DFT results

Compound; Case; Functional; In-As Wiberg bond order (bond to the leaving group); Intrinsic atomic orbital charge on the central In [e]; Intrinsic atomic orbital charge on the leaving As [e]
first intermediate in the cleavage of the In–As bond of the InAs cluster model In(OH)2(H2O)-AsH2 by HF in aqueous solution; "no further explicit waters, etchant at 1 mol/L, a path on which the metal first binds the new group; at this point: with the bond whole and no new group other than water on the metal"; ωB97M-V/SMD//B3LYP-D4; 0.62; 1.50; 0.34